Computed values

Calculations on Ca2Pd6As (C2/m) with r²SCAN yield a single-crystal elastic constant C11 of 156 GPa, a single-crystal elastic constant C12 of 79.3 GPa, a single-crystal elastic constant C13 of 95.7 GPa, a single-crystal elastic constant C22 of 172 GPa, a single-crystal elastic constant C23 of 96.1 GPa and a single-crystal elastic constant C33 of 147 GPa.
With r2SCAN+U, we obtain for MnTi(PO4)2 (R3) a single-crystal elastic constant C11 of 205 GPa, a single-crystal elastic constant C12 of 85.2 GPa, a single-crystal elastic constant C13 of 80.5 GPa, a single-crystal elastic constant C33 of 185 GPa, a single-crystal elastic constant C44 of 49.2 GPa and a single-crystal elastic constant C14 of -2.4 GPa.
Calculations on C26H30Cl2F2N4O2Pd (P-1) with r2SCAN+rVV10 yield a single-crystal elastic constant C11 of 14.8 GPa, a single-crystal elastic constant C12 of 7.6 GPa, a single-crystal elastic constant C13 of 8.3 GPa, a single-crystal elastic constant C22 of 29.8 GPa, a single-crystal elastic constant C23 of 9.2 GPa and a single-crystal elastic constant C33 of 32.9 GPa.
With r²SCAN, we obtain for SrLaMg2 (P4/mmm) a single-crystal elastic constant C11 of 61.2 GPa, a single-crystal elastic constant C12 of 0.2 GPa, a single-crystal elastic constant C13 of 20.4 GPa, a single-crystal elastic constant C33 of 35.8 GPa, a single-crystal elastic constant C44 of 27.7 GPa and a single-crystal elastic constant C66 of 11.0 GPa.